Simulation summary

According to r2SCAN meta-GGA, an O atom (bonded to 2 In and 1 Ga; 3.45 Å from the defect) at an O vacancy holding two H (charge 0; as two H on metals; the missing O was bonded to 4 In; nearest metals In at 2.1 Å, In at 2.3 Å, In at 2.3 Å, In at 2.5 Å and Zn at 3.5 Å) in amorphous InGaZnO4 of low density (5.53 g/cm³) (remark: not checked against measurements; a learned potential made the glass; the structure isn't a minimum in HSE06; with the core hole its sign may differ) has an O 1s XPS binding energy shift (initial-state approximation) referenced to the mean of all O sites in the defect-free film of 0.22 eV and an initial-state contribution to the O 1s binding energy shift, referenced to the same atom with no defect present of -0.07 eV.